* VMnTe4 (P2/m): r2SCAN+rVV10 magnetic moment per atom 0.76 μB per atom
* RhMoV2 (P4/mmm): r²SCAN magnetic moment per atom 0.25 μB per atom
* VNbBa2S6 (C2/m): r²SCAN magnetic moment per atom 0.00 μB per atom
* Ti4TaMo (C2/m): r²SCAN magnetic moment per atom 0.00 μB per atom
* KNp2S4 (P2/m): r2SCAN+rVV10 magnetic moment per atom 1.00 μB per atom
* Au3La4Ge (Pmm2): r²SCAN magnetic moment per atom 0.04 μB per atom
* ZnAuBa4 (P4/mmm): r2SCAN+rVV10 magnetic moment per atom 0.10 μB per atom
* BiMnO5P (P21/c): r2SCAN+U magnetic moment per atom 0.00 μB per atom